With PBEsol, we obtain for ZnMoN2 (zinc molybdenum nitride) in No. 186 (+1% biaxial strain in the (10-10) plane) (remark: without LO-TO splitting) a highest phonon wavenumber at q = 0 (without LO–TO splitting) of 827 cm^-1.